Simulation summary

IrRhZnSi(110) slab [F-43m], 10.4 Å film by PBEsol -> work function 5.12 eV
HgMg2SeSTe [Cm] by HSE06 -> volume 28.0 Å³ per atom
SrS3, (100) slab, about 13 Å thick, with Se for the outermost S by r²SCAN -> ionization energy 5.55 eV
Sc5ZrIn4(110) slab [P4/mmm], 7.0 Å film by r²SCAN -> density of states within about 0.2 eV of the Fermi level 0.976 states/eV per atom
Zr2IrP(001) slab [P21/m], 14.1 Å film by LDA -> density of states within about 0.2 eV of the Fermi level 0.729 states/eV per atom
BaCuZn2 [R-3m], neutral interstitial Zn, 32-atom cell, from the pure elements by MACE-MPA-0 (machine-learned potential) -> formation energy 0.25 eV
RhPdAgIn [F-43m], Ni-on-Pd substitution, 1 in 8 by LDA -> density of states within about 0.4 eV of the Fermi level 0.397 states/eV per atom
CdHgSe2 [I-42d], Bi-on-Se substitution, 1 in 16 by r²SCAN -> substitution energy 2.03 eV
Ta2V [P4/mmm] by N12 -> computed band gap 0.00 eV
LaFeRuGe2 [I-4m2], neutral vacancy on the Ge sublattice, 25-atom cell by r²SCAN -> mean outward shift of the defect site's first shell of neighbours -0.356 Å, largest shift of a host atom 0.699 Å
scheelite-type ScVO4(101) slab, 8.8 Å film by HSE06 -> electron affinity 3.09 eV
MoRh2Zn [P4/mmm] by PET-OMAD-S (machine-learned potential) -> elastic constant C44 138.2 GPa, Poisson's ratio (Hill average) 0.288, longitudinal speed of sound in a polycrystal 5.709 km/s, transverse speed of sound in a polycrystal 3.117 km/s, elastic Debye temperature 432.1 K